formula & system & theory & remark & CQ(¹¹⁵In) [MHz] \\
\hline
cubic In2O3 & Be_In defect, charge +1, spin 1, on the In site with 6 O at a mean 2.19 Å, about C1 symmetry, nucleus: In with 6 O at 2.14 to 2.32 Å, 2.24 Å from the atom with the most spin & r2SCAN on HSE06 geometries & a lower, rearranged state exists; the sign means little, as η is near 1 & 169 \\